Simulation summary

[WC] paraelectric NbLiO3 (R-3c, #167), +1.5% biaxial strain in the (0001) plane: E(ε) − E(0) = 3.871 meV per atom, average in-plane normal stress (+ tensile, − compressive) = 3.842 GPa
[EAM (force field)] W4Ti (C2/m, #12), -1.5% uniaxial strain along [010]: E(ε) − E(0) = 3.934 meV per atom, uniaxial stress (tension positive) = -5.140 GPa